Calculated properties

| formula | symmetry | method | theoretical band gap [eV] |
|---|---|---|---|
| Na₂Ca(O₂)₂ | Fddd | HSE06 | 4.0 |